Ti3GeO8 (space group P-4m2, no. 115) was studied in HSE06 (remark: doubtful: it includes the strain energy of another functional's geometry), where its energy of mixing from TiO2 and GeO2 in the Fd-3m structure equals -24.53 meV/atom.